Ca2Ag7 (Cmcm, No. 63), DFT-r2SCAN optimised structure, b0 < a0 < c0 by r2SCAN with spin–orbit coupling + Boltzmann transport with a constant mean free path (remark: not checked against measurements) => transverse orbital magnetoresistance Δρ/ρ (averaged over three axes, with field times mean free path at 100 T nm) 7.2 %, transverse orbital magnetoresistance Δρ/ρ (averaged over three axes, with field times mean free path at 1000 T nm) 120 %, longitudinal orbital magnetoresistance Δρ/ρ (averaged over three axes, with field times mean free path at 100 T nm) 2.8 %, longitudinal orbital magnetoresistance Δρ/ρ (averaged over three axes, with field times mean free path at 1000 T nm) 33 %
Heusler Ni2ZrAl, r2SCAN-optimized geometry by r2SCAN + Boltzmann transport with a constant mean free path (remark: not checked against measurements; the lattice has imaginary phonons at 295 K in one or more functionals) => transverse orbital magnetoresistance Δρ/ρ (averaged over three axes, with field times mean free path at 100 T nm) 1.3 %, transverse orbital magnetoresistance Δρ/ρ (averaged over three axes, with field times mean free path at 1000 T nm) 40 %, longitudinal orbital magnetoresistance Δρ/ρ (averaged over three axes, with field times mean free path at 100 T nm) 0.86 %, longitudinal orbital magnetoresistance Δρ/ρ (averaged over three axes, with field times mean free path at 1000 T nm) 13 %
niobium trisulphide-HP, DFT-r2SCAN optimised structure, b0 < a0 < c0 by HSE06 + Boltzmann transport with a constant mean free path (remark: not checked against measurements; without dispersion, so weakly bound layers or chains may lie too far apart) => transverse orbital magnetoresistance Δρ/ρ (averaged over three axes, with field times mean free path at 100 T nm) 2.8 %, transverse orbital magnetoresistance Δρ/ρ (averaged over three axes, with field times mean free path at 1000 T nm) 150 %, longitudinal orbital magnetoresistance Δρ/ρ (averaged over three axes, with field times mean free path at 100 T nm) 1.2 %, longitudinal orbital magnetoresistance Δρ/ρ (averaged over three axes, with field times mean free path at 1000 T nm) 31 %
hexagonal HfRuP, r2SCAN-optimized geometry by LAK + Boltzmann transport with a constant mean free path (remark: not checked against measurements) => transverse orbital magnetoresistance Δρ/ρ (averaged over three axes, with field times mean free path at 100 T nm) 2.4 %, transverse orbital magnetoresistance Δρ/ρ (averaged over three axes, with field times mean free path at 1000 T nm) 55 %, longitudinal orbital magnetoresistance Δρ/ρ (averaged over three axes, with field times mean free path at 100 T nm) 1.2 %, longitudinal orbital magnetoresistance Δρ/ρ (averaged over three axes, with field times mean free path at 1000 T nm) 25 %
gamma-TiAl (P4/mmm), r2SCAN structure by r2SCAN + Boltzmann transport with a constant mean free path (remark: not checked against measurements) => transverse orbital magnetoresistance Δρ/ρ (averaged over three axes, with field times mean free path at 100 T nm) 0.65 %, transverse orbital magnetoresistance Δρ/ρ (averaged over three axes, with field times mean free path at 1000 T nm) 20 %, longitudinal orbital magnetoresistance Δρ/ρ (averaged over three axes, with field times mean free path at 100 T nm) 0.35 %, longitudinal orbital magnetoresistance Δρ/ρ (averaged over three axes, with field times mean free path at 1000 T nm) 11 %
Li5In4 (P-3m1, No. 164), r2SCAN-optimized geometry by HSE06 + Boltzmann transport with a constant mean free path (remark: not checked against measurements) => transverse orbital magnetoresistance Δρ/ρ (averaged over three axes, with field times mean free path at 100 T nm) 1.7 %, transverse orbital magnetoresistance Δρ/ρ (averaged over three axes, with field times mean free path at 1000 T nm) 34 %, longitudinal orbital magnetoresistance Δρ/ρ (averaged over three axes, with field times mean free path at 100 T nm) 0.85 %, longitudinal orbital magnetoresistance Δρ/ρ (averaged over three axes, with field times mean free path at 1000 T nm) 27 %
HfMoP (P-62m, No. 189), r2SCAN-optimized geometry by HSE06 + Boltzmann transport with a constant mean free path (remark: not checked against measurements) => transverse orbital magnetoresistance Δρ/ρ (averaged over three axes, with field times mean free path at 100 T nm) 2.7 %, transverse orbital magnetoresistance Δρ/ρ (averaged over three axes, with field times mean free path at 1000 T nm) 71 %, longitudinal orbital magnetoresistance Δρ/ρ (averaged over three axes, with field times mean free path at 100 T nm) 1.8 %, longitudinal orbital magnetoresistance Δρ/ρ (averaged over three axes, with field times mean free path at 1000 T nm) 37 %
Lu3Ge4 (Cmcm), r2SCAN structure, axes a < b < c by r2SCAN + Boltzmann transport with a constant mean free path (remark: not checked against measurements) => transverse orbital magnetoresistance Δρ/ρ (averaged over three axes, with field times mean free path at 100 T nm) 1.8 %, transverse orbital magnetoresistance Δρ/ρ (averaged over three axes, with field times mean free path at 1000 T nm) 41 %, longitudinal orbital magnetoresistance Δρ/ρ (averaged over three axes, with field times mean free path at 100 T nm) 0.74 %, longitudinal orbital magnetoresistance Δρ/ρ (averaged over three axes, with field times mean free path at 1000 T nm) 11 %
chalcopyrite TlCuSe2, r2SCAN-optimized geometry by PBEsol + Boltzmann transport with a constant mean free path (remark: not checked against measurements; its Fermi surface is small, so slight doping could change this greatly; it has a gap, or nearly one, in some functional, so may be no metal) => transverse orbital magnetoresistance Δρ/ρ (averaged over three axes, with field times mean free path at 100 T nm) 6.9 %, transverse orbital magnetoresistance Δρ/ρ (averaged over three axes, with field times mean free path at 1000 T nm) 240 %, longitudinal orbital magnetoresistance Δρ/ρ (averaged over three axes, with field times mean free path at 100 T nm) 2.7 %, longitudinal orbital magnetoresistance Δρ/ρ (averaged over three axes, with field times mean free path at 1000 T nm) 22 %
MgGa2 (P63/mmc, No. 194), r2SCAN-optimized geometry by LAK + Boltzmann transport with a constant mean free path (remark: not checked against measurements) => transverse orbital magnetoresistance Δρ/ρ (averaged over three axes, with field times mean free path at 100 T nm) 2.0 %, transverse orbital magnetoresistance Δρ/ρ (averaged over three axes, with field times mean free path at 1000 T nm) 57 %, longitudinal orbital magnetoresistance Δρ/ρ (averaged over three axes, with field times mean free path at 100 T nm) 0.61 %, longitudinal orbital magnetoresistance Δρ/ρ (averaged over three axes, with field times mean free path at 1000 T nm) 11 %
ZrTi2Ga4 (I4/mmm, No. 139), r2SCAN-optimized geometry by PBEsol + Boltzmann transport with a constant mean free path (remark: not checked against measurements) => transverse orbital magnetoresistance Δρ/ρ (averaged over three axes, with field times mean free path at 100 T nm) 1.1 %, transverse orbital magnetoresistance Δρ/ρ (averaged over three axes, with field times mean free path at 1000 T nm) 36 %, longitudinal orbital magnetoresistance Δρ/ρ (averaged over three axes, with field times mean free path at 100 T nm) 0.54 %, longitudinal orbital magnetoresistance Δρ/ρ (averaged over three axes, with field times mean free path at 1000 T nm) 12 %
LuCoGe2 (Cmcm, No. 63), r²SCAN geometry, a < c < b setting by PBEsol + Boltzmann transport with a constant mean free path (remark: not checked against measurements) => transverse orbital magnetoresistance Δρ/ρ (averaged over three axes, with field times mean free path at 100 T nm) 1.6 %, transverse orbital magnetoresistance Δρ/ρ (averaged over three axes, with field times mean free path at 1000 T nm) 41 %, longitudinal orbital magnetoresistance Δρ/ρ (averaged over three axes, with field times mean free path at 100 T nm) 0.86 %, longitudinal orbital magnetoresistance Δρ/ρ (averaged over three axes, with field times mean free path at 1000 T nm) 18 %
Mg2Ru5B4 (Pbam), r2SCAN structure, axes c < a < b by r2SCAN + Boltzmann transport with a constant mean free path (remark: not checked against measurements) => transverse orbital magnetoresistance Δρ/ρ (averaged over three axes, with field times mean free path at 100 T nm) 3.0 %, transverse orbital magnetoresistance Δρ/ρ (averaged over three axes, with field times mean free path at 1000 T nm) 53 %, longitudinal orbital magnetoresistance Δρ/ρ (averaged over three axes, with field times mean free path at 100 T nm) 0.92 %, longitudinal orbital magnetoresistance Δρ/ρ (averaged over three axes, with field times mean free path at 1000 T nm) 15 %
LuNi2Ge2 (I4/mmm, No. 139), r2SCAN-optimized geometry by r2SCAN with spin–orbit coupling + Boltzmann transport with a constant mean free path (remark: not checked against measurements) => transverse orbital magnetoresistance Δρ/ρ (averaged over three axes, with field times mean free path at 100 T nm) 0.84 %, transverse orbital magnetoresistance Δρ/ρ (averaged over three axes, with field times mean free path at 1000 T nm) 21 %, longitudinal orbital magnetoresistance Δρ/ρ (averaged over three axes, with field times mean free path at 100 T nm) 0.39 %, longitudinal orbital magnetoresistance Δρ/ρ (averaged over three axes, with field times mean free path at 1000 T nm) 10 %
CaHg3 (P63/mmc), r2SCAN structure by LAK + Boltzmann transport with a constant mean free path (remark: not checked against measurements) => transverse orbital magnetoresistance Δρ/ρ (averaged over three axes, with field times mean free path at 100 T nm) 4.9 %, transverse orbital magnetoresistance Δρ/ρ (averaged over three axes, with field times mean free path at 1000 T nm) 80 %, longitudinal orbital magnetoresistance Δρ/ρ (averaged over three axes, with field times mean free path at 100 T nm) 2.9 %, longitudinal orbital magnetoresistance Δρ/ρ (averaged over three axes, with field times mean free path at 1000 T nm) 39 %
LuOs3B2 (P6/mmm, No. 191), r2SCAN-optimized geometry by r2SCAN with spin–orbit coupling + Boltzmann transport with a constant mean free path (remark: not checked against measurements) => transverse orbital magnetoresistance Δρ/ρ (averaged over three axes, with field times mean free path at 100 T nm) 1.8 %, transverse orbital magnetoresistance Δρ/ρ (averaged over three axes, with field times mean free path at 1000 T nm) 42 %, longitudinal orbital magnetoresistance Δρ/ρ (averaged over three axes, with field times mean free path at 100 T nm) 0.49 %, longitudinal orbital magnetoresistance Δρ/ρ (averaged over three axes, with field times mean free path at 1000 T nm) 13 %
Ti2InC MAX phase, r2SCAN-optimized geometry by LAK + Boltzmann transport with a constant mean free path (remark: not checked against measurements) => transverse orbital magnetoresistance Δρ/ρ (averaged over three axes, with field times mean free path at 100 T nm) 0.91 %, transverse orbital magnetoresistance Δρ/ρ (averaged over three axes, with field times mean free path at 1000 T nm) 36 %, longitudinal orbital magnetoresistance Δρ/ρ (averaged over three axes, with field times mean free path at 100 T nm) 0.19 %, longitudinal orbital magnetoresistance Δρ/ρ (averaged over three axes, with field times mean free path at 1000 T nm) 2.4 %
A15 V3Co, r2SCAN-optimized geometry by HSE06 + Boltzmann transport with a constant mean free path (remark: not checked against measurements) => transverse orbital magnetoresistance Δρ/ρ (averaged over three axes, with field times mean free path at 100 T nm) 1.3 %, transverse orbital magnetoresistance Δρ/ρ (averaged over three axes, with field times mean free path at 1000 T nm) 39 %, longitudinal orbital magnetoresistance Δρ/ρ (averaged over three axes, with field times mean free path at 100 T nm) 0.28 %, longitudinal orbital magnetoresistance Δρ/ρ (averaged over three axes, with field times mean free path at 1000 T nm) 3.5 %
beta-yttrium trialuminide, r2SCAN-optimized geometry by LAK + Boltzmann transport with a constant mean free path (remark: not checked against measurements) => transverse orbital magnetoresistance Δρ/ρ (averaged over three axes, with field times mean free path at 100 T nm) 2.8 %, transverse orbital magnetoresistance Δρ/ρ (averaged over three axes, with field times mean free path at 1000 T nm) 66 %, longitudinal orbital magnetoresistance Δρ/ρ (averaged over three axes, with field times mean free path at 100 T nm) 1.5 %, longitudinal orbital magnetoresistance Δρ/ρ (averaged over three axes, with field times mean free path at 1000 T nm) 34 %
Hf2Ni2Sn (P42/mnm, No. 136), r2SCAN-optimized geometry by HSE06 + Boltzmann transport with a constant mean free path (remark: not checked against measurements) => transverse orbital magnetoresistance Δρ/ρ (averaged over three axes, with field times mean free path at 100 T nm) 2.2 %, transverse orbital magnetoresistance Δρ/ρ (averaged over three axes, with field times mean free path at 1000 T nm) 61 %, longitudinal orbital magnetoresistance Δρ/ρ (averaged over three axes, with field times mean free path at 100 T nm) 0.78 %, longitudinal orbital magnetoresistance Δρ/ρ (averaged over three axes, with field times mean free path at 1000 T nm) 16 %
CaRh2B2 (Fddd, No. 70), r2SCAN-relaxed structure, a < b < c by PBEsol + Boltzmann transport with a constant mean free path (remark: not checked against measurements) => transverse orbital magnetoresistance Δρ/ρ (averaged over three axes, with field times mean free path at 100 T nm) 2.5 %, transverse orbital magnetoresistance Δρ/ρ (averaged over three axes, with field times mean free path at 1000 T nm) 73 %, longitudinal orbital magnetoresistance Δρ/ρ (averaged over three axes, with field times mean free path at 100 T nm) 0.80 %, longitudinal orbital magnetoresistance Δρ/ρ (averaged over three axes, with field times mean free path at 1000 T nm) 16 %
BaRhIn2 (Cmcm, No. 63), r²SCAN geometry, a < c < b setting by LAK + Boltzmann transport with a constant mean free path (remark: not checked against measurements) => transverse orbital magnetoresistance Δρ/ρ (averaged over three axes, with field times mean free path at 100 T nm) 2.5 %, transverse orbital magnetoresistance Δρ/ρ (averaged over three axes, with field times mean free path at 1000 T nm) 56 %, longitudinal orbital magnetoresistance Δρ/ρ (averaged over three axes, with field times mean free path at 100 T nm) 1.0 %, longitudinal orbital magnetoresistance Δρ/ρ (averaged over three axes, with field times mean free path at 1000 T nm) 14 %
YHg (Pm-3m, No. 221), r2SCAN-optimized geometry by HSE06 + Boltzmann transport with a constant mean free path (remark: not checked against measurements) => transverse orbital magnetoresistance Δρ/ρ (averaged over three axes, with field times mean free path at 100 T nm) 1.1 %, transverse orbital magnetoresistance Δρ/ρ (averaged over three axes, with field times mean free path at 1000 T nm) 24 %, longitudinal orbital magnetoresistance Δρ/ρ (averaged over three axes, with field times mean free path at 100 T nm) 0.19 %, longitudinal orbital magnetoresistance Δρ/ρ (averaged over three axes, with field times mean free path at 1000 T nm) 3.9 %
Ca2Pt2In (C2/c, No. 15), r2SCAN-relaxed structure, b < c < a by r2SCAN + Boltzmann transport with a constant mean free path (remark: not checked against measurements) => transverse orbital magnetoresistance Δρ/ρ (averaged over three axes, with field times mean free path at 100 T nm) 3.1 %, transverse orbital magnetoresistance Δρ/ρ (averaged over three axes, with field times mean free path at 1000 T nm) 58 %, longitudinal orbital magnetoresistance Δρ/ρ (averaged over three axes, with field times mean free path at 100 T nm) 1.5 %, longitudinal orbital magnetoresistance Δρ/ρ (averaged over three axes, with field times mean free path at 1000 T nm) 29 %